First-principles data

ωB97X-D3(BJ) predicts that gaseous Fe(allyl) (name: (allyl)iron) (remark: a ground state's spin is unsure) has a zero-point vibrational energy of 1.871 eV.
ωB97X-D3(BJ) predicts that gaseous SnClBr2⁺ (singlet, cation of: dibromochlorotin) has a zero-point vibrational energy of 0.084 eV.
ωB97X-D3(BJ) predicts that gaseous PO(OMe) (name: methoxooxophosphorus) has a zero-point vibrational energy of 1.274 eV, a lowest harmonic vibrational wavenumber of 66 cm^-1 and a highest normal-mode frequency (harmonic) of 3182 cm^-1.
ωB97X-D3(BJ) gives gaseous Ge(OEt)2⁻ (doublet, anion of: diethoxogermanium) a zero-point vibrational energy of 3.786 eV.
ωB97X-D3(BJ) gives gaseous MnH(CO)4 (name: tetracarbonylhydridomanganese) a zero-point vibrational energy of 1.128 eV.
ωB97X-D3(BJ) predicts that gaseous P(SH)2⁺ (singlet, cation of: bis(sulfanyl)phosphorus) has a zero-point vibrational energy of 0.591 eV, a lowest harmonic vibrational wavenumber of 215 cm^-1 and a highest normal-mode frequency (harmonic) of 2707 cm^-1.
ωB97X-D3(BJ) gives gaseous CrBr2⁻ (sextet, anion of: chromium dibromide) a zero-point vibrational energy of 0.037 eV.
ωB97X-D3(BJ) gives gaseous ScMe3⁻ (doublet, anion of: trimethylscandium) a zero-point vibrational energy of 2.694 eV.
ωB97X-D3(BJ) predicts that gaseous Y(NH2) (name: amidoyttrium) has a zero-point vibrational energy of 0.626 eV.
ωB97X-D3(BJ) predicts that gaseous Y(EtCp)3 (name: tris(ethylcyclopentadienyl)yttrium) has a zero-point vibrational energy of 11.560 eV.
ωB97X-D3(BJ) gives gaseous AlClBr2⁻ (doublet, anion of: dibromochloroaluminium) a zero-point vibrational energy of 0.091 eV.
ωB97X-D3(BJ) gives gaseous WH2F4⁻ (doublet, anion of: tetrafluorodihydridotungsten) a zero-point vibrational energy of 0.630 eV, a lowest harmonic vibrational wavenumber of 155 cm^-1 and a highest normal-mode frequency (harmonic) of 2044 cm^-1.
ωB97X-D3(BJ) predicts that gaseous SOF⁻ (singlet, anion of: fluorooxosulfur) has a zero-point vibrational energy of 0.122 eV.
ωB97X-D3(BJ) predicts that gaseous HfH(NMe2)2⁻ (singlet, anion of: bis(dimethylamido)hydridohafnium) has a zero-point vibrational energy of 4.523 eV.
ωB97X-D3(BJ) gives gaseous BaH2⁻ (doublet, anion of: barium dihydride) a zero-point vibrational energy of 0.140 eV.
ωB97X-D3(BJ) predicts that gaseous CoH(CO)⁺ (quartet, cation of: carbonylhydridocobalt) (remark: a ground state's spin is unsure) has a zero-point vibrational energy of 0.338 eV.
ωB97X-D3(BJ) predicts that gaseous TaF2(OH)⁻ (doublet, anion of: difluoro(hydroxo)tantalum) has a zero-point vibrational energy of 0.434 eV, a lowest harmonic vibrational wavenumber of 113 cm^-1 and a highest normal-mode frequency (harmonic) of 3727 cm^-1.
ωB97X-D3(BJ) predicts that gaseous GeMe2(tBu)⁻ (singlet, anion of: (tert-butyl)dimethylgermanium) has a zero-point vibrational energy of 5.227 eV.
ωB97X-D3(BJ) gives gaseous In(allyl)2 (name: bis(allyl)indium) a zero-point vibrational energy of 3.773 eV.
ωB97X-D3(BJ) gives gaseous SnH3(NCO)⁺ (doublet, cation of: trihydrido(isocyanato)tin) a zero-point vibrational energy of 0.867 eV, a lowest harmonic vibrational wavenumber of 35 cm^-1 and a highest normal-mode frequency (harmonic) of 2093 cm^-1.
ωB97X-D3(BJ) gives gaseous SbFCl (name: chlorofluoroantimony) a zero-point vibrational energy of 0.074 eV.
ωB97X-D3(BJ) gives gaseous IrF(CO)2 (name: dicarbonylfluoroiridium) a zero-point vibrational energy of 0.532 eV, a lowest harmonic vibrational wavenumber of 28 cm^-1 and a highest normal-mode frequency (harmonic) of 2192 cm^-1.
ωB97X-D3(BJ) predicts that gaseous CoCl2(NCMe) (name: (acetonitrile)dichlorocobalt) has a zero-point vibrational energy of 1.346 eV.
ωB97X-D3(BJ) gives gaseous LaH(vinyl)2⁻ (doublet, anion of: hydridodivinyllanthanum) a zero-point vibrational energy of 2.304 eV.